At the DFT-r2SCAN level, MgTi5S10 in P-1 shows an elastic constant (C45) of -0.7 GPa, an elastic constant (C46) of -1.2 GPa and an elastic constant (C56) of 16.6 GPa.

At the r2SCAN+rVV10 level, MnGeTe4 in P2/m shows an elastic constant (C46) of -5.9 GPa.

At the DFT-r2SCAN level, CaNi2Sn in P63/mmc shows an elastic constant (C11) of 183 GPa, an elastic constant (C12) of 82.2 GPa, an elastic constant (C13) of 17.9 GPa, an elastic constant (C33) of 84.4 GPa and an elastic constant (C44) of 17.9 GPa.

According to r2SCAN+U, KNaMnO2 in Cccm has an elastic constant (C11) of 106 GPa, an elastic constant (C12) of 27.7 GPa, an elastic constant (C13) of 48.5 GPa, an elastic constant (C22) of 69.9 GPa, an elastic constant (C23) of 50.0 GPa and an elastic constant (C33) of 113 GPa.